Computed values

[MACE-MPA-0 (machine-learned potential)] fcc copper (111), film thickness 16.4 Å: surface formation energy = 1.23 J/m² [measured: Cu (Fm-3m): mean surface energy = 1.78 J/m²]
[DFT (PBEsol)] In2GaAs3 (010) in Cc, film thickness 12.6 Å: surface formation energy = 0.59 J/m²
[r²SCAN+rVV10] MgSc2Ga2 in P4/mbm, (100) surface, 10.8 Å film (remark: doubtful: it includes the strain energy of another functional's geometry): surface formation energy = 1.71 J/m²
[PET-MAD-S 1.6 (machine-learned potential)] wurtzite AlAs in P63mc, (10-10) surface, 7.0 Å film: surface formation energy = 0.73 J/m²
[DFT-LDA] B20 cobalt monosilicide (001) in P2_13, film thickness 6.7 Å (remark: doubtful: it includes the strain energy of another functional's geometry): surface formation energy = 2.36 J/m²
[revPBE] cubic titanium monocarbide (001), film thickness 8.6 Å (remark: doubtful: it includes the strain energy of another functional's geometry): surface formation energy = 1.49 J/m² [measured: TiC (Fm-3m): mean surface energy = 1.19 J/m² (polycrystal)]
[PET-MAD-S 1.6 (machine-learned potential)] CdHgTe2 (11-20) in P3m1, film thickness 11.5 Å: surface formation energy = 0.21 J/m²
[revPBE] Cs2LiVS4 (100) in Fddd, film thickness 7.3 Å (remark: doubtful: it includes the strain energy of another functional's geometry): surface formation energy = 0.69 J/m²
[DFT (PBE)] CdZnAsI in R3m, (11-20) surface, 6.6 Å film (remark: doubtful: it includes the strain energy of another functional's geometry): surface formation energy = 0.15 J/m²
[PET-OMat-S (machine-learned potential)] ScCoTe (110) in F-43m, film thickness 4.3 Å: surface formation energy = 1.04 J/m²
[r²SCAN+SOC] HfTiN (010) in Cmmm, film thickness 15.0 Å (remark: doubtful: it includes the strain energy of another functional's geometry): surface formation energy = 2.81 J/m²
[DFT (PBE)] In2AlAs2Sb (100) in Imm2, film thickness 4.4 Å: surface formation energy = 0.38 J/m²
[DFT (PBEsol)] HgZnSeTe (11-20) in R3m, film thickness 8.6 Å: surface formation energy = 0.25 J/m²
[PET-MAD-S 1.6 (machine-learned potential)] IrPtGe2 (010) in Pmn2_1, film thickness 11.0 Å: surface formation energy = 1.90 J/m²
[DFT (PBEsol)] δ-TiH2 in Fm-3m, (110) surface, 7.8 Å film (remark: doubtful: it includes the strain energy of another functional's geometry): surface formation energy = 1.87 J/m²
[RPBE+SOC] face-centered cubic platinum (110), film thickness 9.7 Å (remark: doubtful: it includes the strain energy of another functional's geometry): surface formation energy = 1.62 J/m² [measured: Pt (Fm-3m): mean surface energy = 2.28 J/m² (at the melting point)]
[SevenNet-l3i5 (machine-learned potential)] cobalt (001) in Fm-3m, film thickness 15.6 Å: surface formation energy = 2.05 J/m² [measured: Co (Fm-3m): mean surface energy = 1.95 J/m² (solid at melting point)]
[PET-OMAD-S (machine-learned potential)] Sc4AlN5 (100) in C2/m, film thickness 13.5 Å: surface formation energy = 3.42 J/m²
[DFT (PBEsol)] L12 TiPt3 in Pm-3m, (111) surface, 6.8 Å film: surface formation energy = 2.11 J/m²
[r²SCAN+rVV10] fcc iridium (110) in Fm-3m, film thickness 8.1 Å (remark: doubtful: it includes the strain energy of another functional's geometry): surface formation energy = 3.46 J/m²
[RPBE] MnP-type platinum silicide (010), film thickness 7.3 Å (remark: doubtful: it includes the strain energy of another functional's geometry): surface formation energy = 1.26 J/m²
[DFT (r2SCAN)] TiV3Al2C2 (11-20) in P3m1, film thickness 5.8 Å (remark: doubtful: it includes the strain energy of another functional's geometry): surface formation energy = 2.86 J/m²
[DFT (PBE)] rhombohedral cadmium metastannate (11-20), film thickness 11.0 Å (remark: doubtful: it includes the strain energy of another functional's geometry): surface formation energy = 1.07 J/m²
[PW91] antifluorite magnesium plumbide (111), film thickness 15.9 Å (remark: doubtful: it includes the strain energy of another functional's geometry): surface formation energy = 0.39 J/m²
[DFT (r2SCAN)] Ta2WSi6 (001) in C222, film thickness 6.5 Å (remark: doubtful: it includes the strain energy of another functional's geometry): surface formation energy = 2.37 J/m²
[DFT (r2SCAN)] L21-TiNi2Al (110), film thickness 8.3 Å (remark: doubtful: it includes the strain energy of another functional's geometry): surface formation energy = 2.00 J/m²
[MACE-MPA-0 (machine-learned potential)] ZrTiO4 in Pmma, (100) surface, 9.7 Å film: surface formation energy = 0.70 J/m²
[rigid-ion Morse (force field)] magnesium metagermanate ilmenite (0001), film thickness 4.6 Å: surface formation energy = 1.19 J/m²
[PET-MAD-S 1.6 (machine-learned potential)] HfZrTiN3 (010) in Imm2, film thickness 8.9 Å: surface formation energy = 1.36 J/m²
[vdW-DF-cx] LiAlPI (11-20) in R3m, film thickness 6.3 Å (remark: doubtful: it includes the strain energy of another functional's geometry): surface formation energy = -0.12 J/m²
[DFT (PBE)] L12 ScIr3 (111) in Pm-3m, film thickness 11.2 Å (remark: doubtful: it includes the strain energy of another functional's geometry): surface formation energy = 1.97 J/m²
[DFT (PBE)] c-boron arsenide (110), film thickness 11.9 Å: surface formation energy = 1.47 J/m²